First-principles data

formula; symmetry; case; method; remark; result
HfO2; P42/nmc; (101) surface, 11.9 Å film; MACE-MPA-0 (machine-learned potential); -; surface energy per unit area 1.01 J/m2
(10-10) GaSe surface; P6_3/mmc; slab thickness = 13.3 Å; PW91; -; DOS within ~0.2 eV of E_F 0.355 states/eV per atom
CsICl2; R-3m; neutral Cl interstitial, 32-atom cell; PBE+D4; -; "net magnetic moment of the simulation cell (spin only) 1 μ_B; highest spin moment of any atom 0.338 μ_B"
H4CdZnO4; P2/m; -; LDA; doubtful: it includes the strain energy of another functional's geometry; E_f -1.30 eV atom⁻¹
6H-PbI2; P3m1; sheet, 3 layers; PBE+D3(BJ); -; "mean distance to the closest neighbouring atom 3.241 Å; distance between the outermost atomic planes 17.81 Å; average interlayer distance d 7.006 Å"
(110) Al5Cu3Ru2 surface; C2/m; slab thickness = 4.0 Å; r²SCAN; -; calculated band gap 0.00 eV
chalcopyrite MgSiAs2; I-42d; P substituting for As, 1 in 16; r²SCAN; -; "a 5.902 Å; lattice constant c 10.65 Å; mean distance between the dopant and its 4 nearest neighbours 2.415 Å; volume change per atom -0.750 %"
Ga2AlInAs4; P-42m; -; PET-OMat-S (machine-learned potential); -; "highest zone-center phonon frequency of the computed cell 331.0 1/cm; mixing energy relative to InGa3As4 and InAl3As4 in the P-43m structure 0.963 meV atom⁻¹"
Zn5S2Se2Te; Imm2; -; PBE+D3; -; "calculated width of the largest electronic gap close to E_F 1.201 eV; calculated HOMO-LUMO gap 1.201 eV"
(11-20) Zn3Hg2S5 surface; R3m; slab thickness = 7.8 Å; rVV10; -; calculated band gap 1.44 eV
TiNb2TaC4; P2/m; neutral Ti vacancy, 32-atom cell, from the pure elements; r²SCAN+D3(BJ)-ATM+SOC; doubtful: it includes the strain energy of another functional's geometry; E_form 5.93 eV
AlIn3P3As; R3m; neutral phosphorus-site vacancy, 32-atom cell, chemical potentials of the pure elements; MACE-MPA-0 (machine-learned potential); -; E_form 2.25 eV
LaMnAs; -; (100) film, about 8 Å thick (on the ordered crystal's own axes), with Y for the outermost La; GGA-PBE; -; WF 3.21 eV
AlGaInN3; P2_1; -; GGA-PBEsol; -; "theoretical density 5.738 g/cc; mean distance to the closest neighbouring atom 1.944 Å; a 5.662 Å; b lattice parameter 5.274 Å; lattice constant c 5.667 Å; interaxial angle β in the conventional cell 119.9 degrees"
(0001) SnMn3 surface; P6_3/mmc; slab thickness = 6.4 Å; GGA-PBE; doubtful: it includes the strain energy of another functional's geometry; surface energy per unit area 1.58 J/m2
(100) TiSiO4 surface; Pmn2_1; slab thickness = 8.5 Å; GGA-PBEsol; -; E_vac − E_CBM 4.12 eV
Al2TeSe; -; two-dimensional structure; r²SCAN; -; m_h* (harmonic average over directions) 0.253 mₑ
Al5N2P2As; R3m; -; GGA-PBEsol; -; E_f -0.57 eV atom⁻¹
Al4SbPAs2; Pm; -; PBE+D3; doubtful; m_h* (harmonic average over directions) 0.363 mₑ
(100) ZrSiTe surface; P4/nmm; slab thickness = 7.4 Å; GGA-PBE; -; WF 4.43 eV
TiHfO4; Pmc2_1; neutral oxygen-site vacancy (next to 2 Ti), cell size N_atoms = 24; r²SCAN; -; "average outward breathing displacement of the defect's nearest neighbours -0.047 Å; largest host-atom relaxation distance 0.191 Å"
(100) TiZrSr2O6 surface; I4/m; slab thickness = 5.6 Å; GGA-PBEsol; -; surface energy per unit area 1.00 J/m2
4H-Ge; P63/mmc; Sb substituting for Ge (site 1 of 2), 1 in 32; GGA-PBEsol; -; "a 4.056 Å; lattice constant c 13.19 Å; mean distance between the dopant and its 4 nearest neighbours 2.639 Å; volume change per atom 2.087 %"
AlGa2P3; I-4m2; -; GGA-PBE; doubtful: it includes the strain energy of another functional's geometry; E_f -0.47 eV atom⁻¹
Ga6Te2SeS3; -; two-dimensional structure; GGA-PBEsol; -; highest zone-center phonon frequency of the computed cell 326.1 1/cm
NiAsSe; P2_13; phosphorus dopant on an arsenic site, 1 out of 8; GGA-PBE; -; DOS within ~0.4 eV of E_F 0.501 states/eV per atom
Ni3Co2Fe5; P4/mmm; -; AM05; -; "DOS within ~0.4 eV of E_F 1.132 states/eV per atom; spin polarization around the Fermi energy -15.30 %; highest spin moment of any atom 2.561 μ_B"
HfGeTi2O8; I-4m2; -; GGA-PBEsol; -; atomic volume 11.5 Å^3/atom
RuPtGeSi; P21; (001) surface, 9.9 Å film; HSE06; -; calculated band gap 0.00 eV
SiGe7; P-42m; neutral germanium on the silicon site, (001)-oriented, in-plane biaxial strain of -1.5%, supercell size 32 atoms; GGA-PBE; -; "average outward breathing displacement of the defect's nearest neighbours 0.045 Å; largest host-atom relaxation distance 0.045 Å"
HfS2; -; antimony dopant on a sulfur site in a sheet, 12.5% Sb doping; GGA-PBE; -; "distance between the outermost atomic planes 3.532 Å; mean distance between the dopant and its 3 nearest neighbours 2.983 Å; relative variation of the area per atom -0.797 %"
(100) NbGaO4 surface; C2/m; slab thickness = 6.0 Å; HSE06@PBE; -; calculated smallest direct gap 5.719 eV